Computed values

At the DD-RSH-CAM level, 2H-WSe$_{2}$ (+2.25% shear deformation between [1$\bar{1}$00] and [11$\bar{2}$0]) shows a strong-absorption onset (α = 10 μm⁻¹) of 2.110 eV, a reflectance at 589 nm of 38.67 %, an index of refraction at 589 nm of 4.237, an extinction coefficient κ (λ = 589 nm) of 0.457, an index of refraction at 193 nm of 2.289 and an extinction coefficient κ (λ = 193 nm) of 2.717. As measured, unstrained WSe2 (P63/mmc) has a refractive index of 4.5 (at 589 nm, only one index listed). According to HSE06 hybrid DFT, As1 F3 [P6$_{3}$/mmc] has a strong-absorption onset (α = 10 μm⁻¹) of 4.943 eV, a reflectance at 589 nm of 11.77 %, an index of refraction at 589 nm of 2.045, an extinction coefficient κ (λ = 589 nm) of 0.000, an index of refraction at 193 nm of 2.769 and an extinction coefficient κ (λ = 193 nm) of 1.115. According to DFT (PBEsol), ordered AlP$_{0.4}$As$_{0.6}$ [I$\bar{4}$m2] has a strong-absorption onset (α = 10 μm⁻¹) of 2.943 eV, a reflectance at 589 nm of 31.11 %, an index of refraction at 589 nm of 3.523, an extinction coefficient κ (λ = 589 nm) of 0.003, an index of refraction at 193 nm of 1.182 and an extinction coefficient κ (λ = 193 nm) of 2.567. At the r2SCAN meta-GGA level, AgGaO2 [Pna21] (-0.5% biaxial strain in the (100) plane) shows a strong-absorption onset (α = 10 μm⁻¹) of 3.297 eV, a reflectance at 589 nm of 13.00 %, an index of refraction at 589 nm of 2.090, an extinction coefficient κ (λ = 589 nm) of 0.247, an index of refraction at 193 nm of 1.950 and an extinction coefficient κ (λ = 193 nm) of 0.692.